DFT results

At the DFT-HSE06 level, a Ce(Zn) center in ordered Mg0.5Zn0.5O (Pmc21) (atomically ordered alloy) shows a d_min(Ce–O), q = +2 of 2.10 angstrom, an off-center displacement of Ce (charge state +2) of 0.16 angstrom, a d_min(Ce–O), q = +1 of 2.21 angstrom and an off-center displacement of Ce (charge state +1) of 0.09 angstrom.